Relaxed structures from a DFT study of the aqueous cleavage of the Si-N bond of Si(OH)3-N(SiH3)2 (a cluster model of silicon nitride) by two HF; 3 further explicit waters, its parts already together

They can include metastable forms and fragments. Learned potentials proposed many of the starting structures.

The products' complex (2 F, 17 H, 1 N, 6 O and 3 Si atoms, singlet), relaxed in B3LYP-D4 in a continuum of water:
29
pbc="F F F"
O -1.44 0.719 0.14
Si -1.939 -0.246 -1.149
O -0.75 -0.94 -2.115
O -3.557 -0.483 -1.47
N 0.527 -0.437 1.69
Si 0.463 0.382 3.312
Si 0.533 -2.257 1.606
F -1.893 -1.588 -0.067
F -1.957 1.117 -2.202
O 0.093 2.93 -2.425
O 1.603 0.586 -2.204
O 2.679 0.493 0.268
H -1.269 1.647 -0.076
H -0.481 -1.822 -1.817
H -3.94 -1.236 -0.998
H 0.413 1.831 3.041
H 1.688 -0.016 4.032
H -0.757 -0.108 3.983
H -0.715 -2.742 2.217
H 0.707 -2.632 0.194
H 1.705 -2.656 2.416
H 0.091 3.352 -3.298
H -0.266 -0.042 1.108
H 1.206 1.48 -2.319
H -0.711 2.369 -2.412
H 2.322 0.518 -0.663
H 3.43 -0.119 0.24
H 0.818 -0.008 -2.206
H 1.397 -0.092 1.175

The reactants' complex (2 F, 17 H, 1 N, 6 O and 3 Si atoms, singlet), relaxed in B3LYP-D4 in a continuum of water:
29
pbc="F F F"
O -1.186 1.193 -0.355
Si -0.49 0.804 1.047
O -0.965 1.922 2.127
O -0.582 -0.723 1.526
N 1.309 1.054 0.803
Si 1.725 2.511 -0.243
Si 2.335 0.995 2.326
F -3.158 -3.268 -0.372
F -2.722 -2.027 1.503
O -2.129 -2.463 -2.711
O -0.467 -0.387 -2.35
O 1.874 -0.936 -0.995
H -0.983 0.627 -1.157
H -1.044 1.699 3.068
H -1.45 -1.245 1.52
H 3.167 2.742 -0.021
H 1.43 2.139 -1.635
H 0.908 3.634 0.249
H 3.64 0.449 1.911
H 2.435 2.391 2.792
H 1.637 0.133 3.296
H -2.527 -2.748 -1.854
H -2.951 -2.679 0.516
H -2.883 -2.235 -3.277
H -1.097 -1.145 -2.511
H -0.342 0.045 -3.209
H 1.596 0.217 0.199
H 1.85 -1.833 -0.627
H 1.07 -0.865 -1.566
